First-principles data

Within GGA-PBEsol, the (100) surface of CaTl2Br4 (space group C2/m) (12.2 Å film) is found to have a VBM depth below vacuum of 6.15 eV.
Br_Se in AlHf₄C₂Se (space group No. 187) (1 out of 4) was studied in GGA-PBEsol, where its ΔE_sub equals 1.19 eV.